Simulation summary

Crystal	Case	Theory	Remark	E_t − E_v (+3/+2), a-InGa3Zn2O8 [eV]	E_t − E_v (+2/+1), a-InGa3Zn2O8 [eV]	E_t − E_v (+2/0), a-InGa3Zn2O8 [eV]	E_t − E_v (+1/0), a-InGa3Zn2O8 [eV]	E_t − E_v (0/-1), a-InGa3Zn2O8 [eV]
O-deficient site (V_O) with added N close to the a-Al2O3/a-InGa3Zn2O8 interface	within non-crystalline Al2O3, 5.2 Å from interface no. 1	TASK	one site in one model; the same calculation in HSE06 missed its lab check	1.00	0.68	0.59	0.50	1.47